Zr-Nb-Al compound Zr4NbAl3 in I4/mcm
functional: DFT-r2SCAN
absolute value of eQV_zz/h at the niobium nucleus: 105 MHz
highest-frequency Nb NQR line: 17.5 MHz

Sc-Ni-Cu compound Sc5Ni2Cu in I4/mcm
functional: DFT-r2SCAN
absolute value of eQV_zz/h at the copper nucleus: 11.4 MHz
highest-frequency Cu NQR line: 5.71 MHz

NaNbF5 in C2/c
functional: DFT-r2SCAN
absolute value of eQV_zz/h at the niobium nucleus: 87.0 MHz
highest-frequency Nb NQR line: 14.3 MHz

VCrFe2 in Cmm2
functional: DFT-r2SCAN
absolute value of eQV_zz/h at the chromium nucleus: 1.99 MHz
highest-frequency Cr NQR line: 1.04 MHz